We ran optB86b-vdW on rhombohedral In7N3Sb4 (R3) (at a pressure of 6 GPa) and found that its mean density of states in a window of roughly ±0.4 eV centred on EF is 0.195 states/eV per atom. When D019 Ti3In (P6_3/mmc) is calculated with HSE06, the mean density of states in a window of roughly ±0.4 eV centred on EF is 0.661 states/eV per atom.